Simulation summary

Within RPBE, Ti diffusion along the Σ5 (001) twist grain boundary in bcc Mo (remark: the same calculation in r2SCAN missed its lab check) is found to have an energy of the segregated solute minus that at its most stable site in bulk Mo of 0.12 eV.